We ran r²SCAN ΔSCF on r²SCAN+rVV10 geometries on a C atom (in a molecule with no bond to the surface; bonded to 3 H and C) of intact adsorbed BuNH2 on Si(100)-(2×1), with one OH and one H on each dimer, and every OH on the same side of the row (coverage 0.85 per nm²) (remark: the surface is metastable, as it has a lower form) and found that its E_B(C 1s) (adsorbate-free surface E_vac = 0, calibrated to one experimental line) is 289.47 eV.